{"compound": "beta-NaFeO2-type magnesium silicon nitride", "method": "PBEsol", "lowest zone-center optical phonon frequency (negative if imaginary) [cm-1]": 212.5, "mean electronic dielectric constant ε_∞": 4.415, "isotropically averaged refractive index n(λ → ∞)": 2.101}